Calculated properties

r²SCAN+rVV10 gives a bilayer of MoSSe (S-Mo-Se from the bottom) on MoSSe (Se-Mo-S from the bottom) with its upper layer shifted 5/12 of the cell's long diagonal from AbA AbA stacking (at +2% biaxial strain, sites lettered from the bottom, anions in capitals, AbA BcB is at 1/3) (remark: not checked against measurements) an energy relative to AbA BcB stacking of 9.70 meV per unit cell, an interlayer spacing d (between the facing atomic planes) of 3.098 Å and an electrostatic potential difference (vacuum above minus vacuum below) of -45.6 mV.